Calculations on the SnS-type GeS monolayer (at +4% strain along the zigzag axis with the other axis held, relaxed from a polar start) with HSE06 on r²SCAN+rVV10 geometries (remark: not checked against measurements) yield a 2D electric polarization in the plane of the sheet of 506 pC/m and a metal-ion effective charge averaged over its polar off-centering of 3.8 e.
Calculations on the SnS-type GeSe monolayer (at -1% biaxial strain, relaxed from a polar start) with r²SCAN+rVV10 (remark: not checked against measurements; the polarization's branch is taken from another method) yield a 2D electric polarization in the plane of the sheet of 499 pC/m and a metal-ion effective charge averaged over its polar off-centering of 4.9 e.
Calculations on the NbOI2-type NbOCl2 monolayer (at +4% strain along the metal-oxygen chain axis with the other axis held, relaxed from a polar start) with HSE06 on r²SCAN+rVV10 geometries (remark: not checked against measurements) yield a 2D electric polarization in the plane of the sheet of 234 pC/m and a metal-ion effective charge averaged over its polar off-centering of 8.3 e.